Simulation summary

hydroxylated α-cristobalite SiO2(101) (single silanols, 4.9 OH/nm²), band of the Si-O stretch of O bonded to Hf and Si (mixed with the bend of OH bonded to Hf and Si; Hf-O stretch of O bonded to Hf and Si; one mode per cell) at the reacting site before the step O-HfCl(OH)2* + H2O → O-Hf(OH)3* + HCl (earlier: HfCl4 binds at O-H and loses Cl as HCl, then H2O replaces the grafted group's Cl with OH, releasing HCl (twice)), 1.6 nm² cell | r2SCAN+rVV10 (remark: such values missed their lab check in r2SCAN+rVV10) | harm. freq.: 1043 cm^-1 | harmonic frequency of the deuterated isotopologue (D replacing H): 1036 cm^-1